Simulation summary

Within vdW-DF-cx, a neutral oxygen vacancy defect in cadmium gallium oxide (CdGa₂O₄) [P4̄2m, #111] (28-site supercell, all Δμ = 0 relative to the elemental phases) (remark: doubtful: it includes the strain energy of another functional's geometry) is found to have a formation energy E_f of 3.70 eV.

A neutral arsenic vacancy defect (site 3 of 4) in Ga₃PAs₂ [Pm, #6] (24-site supercell, all Δμ = 0 relative to the elemental phases) was studied in vdW-DF-cx (remark: doubtful: it includes the strain energy of another functional's geometry), where its formation energy E_f equals 2.74 eV.